Computed values

tetragonal V-Rh-Au-Zn compound VRhAuZn [I-4m2, No. 119] by DFT (PBEsol) → formation enthalpy -0.21 eV per atom